{"formula": "HfZrO4", "sg": "Pc", "case": "S on O's site, on the O site with 2 Hf + 1 Zr neighbours at a mean 2.11 Å, net spin 0 μB at charge +2 and 1 μB at charge +1, in a metastable form at charge +1", "xc": "r2SCAN", "remark": "one charge is never the lowest (negative U); the host also self-traps holes; such energies were too low in their lab check", "vertical photoionization energy (hole release from charge +2) [eV]": 4.18}
{"formula": "AlCTi2", "sg": "P63/mmc", "case": "argon trapped by the titanium vacancy, Ar next to 5 Ti and 7 Al, one Al atom moved from its own site to a site of Ti", "xc": "r2SCAN", "Bader charge of Ar [e]": -0.26, "Bader volume of Ar [Å³]": 19.3}
{"formula": "O vacancy with added 2 F near the interface of SiO2 on Si(001) (model 3)", "case": "0.3 Å into the Si from interface 1", "xc": "r2SCAN", "remark": "one site in one model; includes a wider rearrangement of the stack; not checked against measurements", "binding energy (positive if bound) relative to 2 separate atoms of interstitial F 8.1 Å into the Si (Fermi level at the VBM of Si) [eV]": 3.50, "binding energy (positive if bound) relative to 2 separate atoms of interstitial F 8.1 Å into the Si (Fermi level at mid-gap of Si) [eV]": 4.26, "binding energy (positive if bound) relative to 2 separate atoms of interstitial F 8.1 Å into the Si (Fermi level at the CBM of Si) [eV]": 4.62}
{"formula": "alpha-cristobalite SiO2 (101) surface carrying 4.9 × 10¹⁴ single silanols/cm²", "case": "gain peak (mostly the B-O stretch of O bonded to B and Si) in the infrared difference spectrum (after less before, reacting groups only, field normal to the surface, 20 cm-1 line width) of the step O-H* + BCl3 → O-BCl2* + HCl, 1.6 nm² cell", "xc": "r2SCAN+rVV10", "remark": "not checked against measurements; the product may have lower forms", "infrared intensity gained (per cell, as that of one line of the same height) [km/mol]": 400}
{"formula": "an intermediate of the gas-phase ligand exchange Ni(Me-amd)2 + SiH2Cl2 → Ni(Me-amd)Cl + SiH2ClN(C(CH3)(NCH3))(CH3)", "case": "singlet, with both the old and the new bonds; Me-amd: N,N'-dimethylacetamidinate", "xc": "PW6B95-D3(BJ)//ωB97X-D3(BJ)", "remark": "not checked against measurements; spin-contaminated", "enthalpy at 298 K relative to the separated reactants [kJ/mol]": -56.2}
{"formula": "F⁻-induced Si–N bond scission in the SiCN model cluster SiF3-N(CH3)2 in water", "case": "3 further explicit waters, etchant at 1 mol/L, associative path", "xc": "ωB97M-V/SMD//B3LYP-D4", "remark": "this method missed its lab check", "electronic energy of the third intermediate relative to the separated reactants (adduct) [kJ/mol]": -172.4, "electronic energy of the fourth transition state relative to the separated reactants (Si-N breaks) [kJ/mol]": -120.2, "electronic energy of the product complex relative to the separated reactants [kJ/mol]": -168.3}
{"formula": "adsorbate-free NiAl(110)", "case": "ordered monolayer of the amine C8H19N (R-NH2 → RNH2*, R = octyl), 4.33 molecules per nm², 1 per cell", "xc": "BEEF-vdW on rev-vdW-DF2 geometries", "remark": "this kind of calculation missed its lab check; such changes were mostly too negative", "change in work function on coating [eV]": -2.91}
{"formula": "near-interface O vacancy with N incorporated in an amorphous Al2O3/bixbyite In2O3(001) stack", "case": "1.2 Å into the amorphous Al2O3 from interface 1", "xc": "HISS", "remark": "one site in one model; a metastable level in HSE06; includes a wider rearrangement of the stack; the same calculation in HSE06 missed its lab check", "transition level above valence band of bixbyite In2O3 (+4/+3) [eV]": 3.05, "transition level above valence band of bixbyite In2O3 (+3/+2) [eV]": 1.85}
{"formula": "cubic O3Y2", "sg": "Ia-3", "case": "H_i-N_O complex, charge +1, spin 1/2, about C1 symmetry, nucleus: O with 4 Y at 2.30 to 2.34 Å, 2.72 Å from the atom with the most spin", "xc": "r2SCAN on HSE06 geometries", "remark": "this charge is never the stable one; in a test radical the isotropic part was over 25% off the all-electron value", "isotropic ¹⁷O hyperfine coupling a [MHz]": -25.9, "axial ¹⁷O hyperfine coupling b (A∥ = a + 2b) [MHz]": -21.2}
{"formula": "InP", "case": "P_In-P_In complex, charge -2, C1 symmetry, local vibrational mode: the highest of 10 found about its light atoms, shared by the defect's P and P", "xc": "RPBE at r2SCAN's lattice", "remark": "further local modes may be missing", "harmonic wavenumber (64-site cell, one k-point) [cm-1]": 484}
{"formula": "Si2Zr", "sg": "Cmcm", "case": "Pt solute, rich limits set by the pure elements or spontaneous vacancies, ignoring other compounds", "xc": "PBEsol on r2SCAN geometries", "remark": "the same calculation in r2SCAN missed its lab check; this route is in doubt", "equilibrium activation energy of diffusion by Zr vacancies, from its most stable site (Zr-rich) [eV]": 11.67, "equilibrium activation energy of diffusion by Zr vacancies, from its most stable site (Si-rich) [eV]": 5.97}
{"formula": "Si on Ga's site with added H near the interface of pseudomorphic Al0.25Ga0.75N on GaN(0001)", "case": "4.2 Å into the Al0.25Ga0.75N from interface 1, the Ga face, (0001), of GaN against Al0.25Ga0.75N", "xc": "HISS", "remark": "one site in one model; the passivant doesn't stay bonded at the defect; not checked against measurements", "binding energy (positive if bound) relative to a free H atom (charge +1 before and after) [eV]": -0.69}